Computed values

## an O vacancy near the interface of SiO2 on 4H-SiC(1-100), 3.2 Å into the amorphous SiO2 from interface 2, at a site bonded to 2 Si
r²SCAN results
remark: one site in one model; one charge is only metastable; the same calculation in HSE06 missed its lab check
E(+1/0) − E$_{V}$ in terms of the 4H-SiC valence band edge: -0.85 eV